Formula & Space group & Case & Method & Remark & Result \\
\hline
HfCrCo & No. 38 & neutral vacancy on the hafnium sublattice (VHf) (next to 5 Co, 7 Cr and 4 Hf), supercell size: 36 atoms & TM & - & near-Fermi-level density of states (DOS, window half-width ≈ 0.4 eV) 1.120 states/eV per atom \\
VMo$_{2}$TaS$_{8}$ & No. 44 & neutral vacancy on the sulfur sublattice (v$_{S}$) (site 3 of 4), supercell size: 24 atoms & r2SCAN+rVV10 & - & near-Fermi-level density of states (DOS, window half-width ≈ 0.4 eV) 0.234 states/eV per atom; spin polarisation near the Fermi level -33.27 %; net μ$_{spin}$ per cell 3.697 μB; highest spin moment of any atom 1.228 μB \\
Ta5Rh & P4/mmm & Nb substituting for Ta (site 2 of 3), 1 in 20 & TM & - & near-Fermi-level density of states (DOS, window half-width ≈ 0.4 eV) 0.837 states/eV per atom \\
FeNbF6 & Fm-3m & - & DFT (r2SCAN) & doubtful: the run may have ended in a false, metastable or unconverged electronic or spin state & near-Fermi-level density of states (DOS, window half-width ≈ 0.4 eV) 0.567 states/eV per atom; spin polarisation near the Fermi level -100 % \\
Zr$_{5}$V$_{2}$C$_{2}$N$_{5}$ & No. 1 & - & DFT (r2SCAN) & - & near-Fermi-level density of states (DOS, window half-width ≈ 0.4 eV) 0.367 states/eV per atom \\
Sr$_{2}$IrPt$_{3}$Ge$_{4}$ & No. 21 & - & vdW-DF2 & - & near-Fermi-level density of states (DOS, window half-width ≈ 0.4 eV) 0.470 states/eV per atom \\
Sc$_{4}$FeIn$_{3}$ & No. 123 & - & DFT (r2SCAN) & - & near-Fermi-level density of states (DOS, window half-width ≈ 0.4 eV) 0.634 states/eV per atom; highest spin moment of any atom 2.406 μB \\
ordered Zr$_{0.5}$Ti$_{1.5}$Mn & No. 123 & iron substituting for manganese (FeMn), substitution level 1/8 & hybrid DFT (HSE06) & - & near-Fermi-level density of states (DOS, window half-width ≈ 0.4 eV) 0.574 states/eV per atom \\
Ti$_{2}$Ni$_{3}$Cu & No. 164 & neutral vacancy on the copper sublattice (VCu), supercell size: 36 atoms & DFT (LDA) & - & near-Fermi-level density of states (DOS, window half-width ≈ 0.4 eV) 0.897 states/eV per atom \\
ZrTi4N2 & R-3m & Fe substituting for Ti (site 2 of 2), 1 in 16 & DFT (r2SCAN) & - & near-Fermi-level density of states (DOS, window half-width ≈ 0.4 eV) 0.770 states/eV per atom; spin polarisation near the Fermi level 3.31 %; net μ$_{spin}$ per cell 0.849 μB; highest spin moment of any atom 2.912 μB \\
MgPd$_{7}$Te$_{2}$ & No. 139 & neutral vacancy on the palladium sublattice (VPd) (8-fold site), supercell size: 30 atoms & DFT (PBEsol) & - & near-Fermi-level density of states (DOS, window half-width ≈ 0.4 eV) 0.474 states/eV per atom \\
MgY$_{3}$Cu$_{8}$ & No. 8 & - & DFT (r2SCAN) & - & near-Fermi-level density of states (DOS, window half-width ≈ 0.4 eV) 0.559 states/eV per atom \\